Calculated properties

r2SCAN predicts that the Σ77 (8-23)[11-2] symmetric tilt grain boundary in fcc Al (remark: not checked against measurements) has a work of separation to the crystal's plain, relaxed faces of 1.67 J/m² and a work of cleaving the perfect crystal on the boundary's planes of 2.25 J/m².
r2SCAN gives the Σ33 [11-2](714) symmetric tilt CSL boundary in BCC Ta (remark: not checked against measurements; may depend on the cell's size) a work of separation to the crystal's plain, relaxed faces of 4.17 J/m².
r2SCAN predicts that the Σ3 [1-10] (771)/(113) asymmetrical tilt grain boundary in diamond-structure silicon (remark: not checked against measurements) has a work of separation to the crystal's plain, relaxed faces of 3.10 J/m² and a work of cleaving the perfect crystal on the boundary's planes of 3.49 J/m².
r2SCAN gives the (-312) twin grain boundary of β-Ga2O3 (remark: not checked against measurements; a lower structure may exist) a work of separation to the crystal's plain, relaxed faces of 1.87 J/m².
r2SCAN predicts that the Σ59 (7-13)[11-2] symmetric tilt grain boundary in rock-salt TaC (remark: not checked against measurements) has a work of separation to the crystal's plain, relaxed faces of 3.07 J/m² and a work of cleaving the perfect crystal on the boundary's planes of 5.42 J/m².
r2SCAN predicts that the Σ99 (771)[1-10] symmetric tilt grain boundary in rock-salt TiN (remark: not checked against measurements; a lower structure may exist) has a work of separation to the crystal's plain, relaxed faces of 4.15 J/m².
r2SCAN predicts that the fcc Au Σ13(510)[001] STGB (remark: not checked against measurements) has a work of separation to the crystal's plain, relaxed faces of 1.76 J/m² and a work of cleaving the perfect crystal on the boundary's planes of 2.17 J/m².
r2SCAN predicts that Zr (hcp) bicrystal with a (11-23) symmetric tilt boundary, rotation axis [1-100] (remark: not checked against measurements; r2SCAN puts another bulk phase lower; a lower structure may exist; may depend on the cell's size; the boundary is a wide layer) has a work of separation to the crystal's plain, relaxed faces of 3.15 J/m².
r2SCAN gives the (21-31) twin boundary in WC-type MoP (remark: not checked against measurements) a work of separation to the crystal's plain, relaxed faces of 3.38 J/m² and a work of cleaving the perfect crystal on the boundary's planes of 4.95 J/m².
r2SCAN predicts that the Σ99 (557)[1-10] symmetric tilt grain boundary in rock-salt MgO (remark: not checked against measurements) has a work of separation to the crystal's plain, relaxed faces of 5.80 J/m² and a work of cleaving the perfect crystal on the boundary's planes of 8.19 J/m².
r2SCAN gives the Σ11 (441)/(-2-25)[1-10] asymmetric tilt grain boundary in bcc W (remark: not checked against measurements) a work of separation to the crystal's plain, relaxed faces of 4.84 J/m² and a work of cleaving the perfect crystal on the boundary's planes of 7.69 J/m².
r2SCAN gives the Σ67 (337)[1-10] symmetric tilt grain boundary in rock-salt ZrN (remark: not checked against measurements; a lower structure may exist; may depend on the cell's size) a work of separation to the crystal's plain, relaxed faces of 2.69 J/m².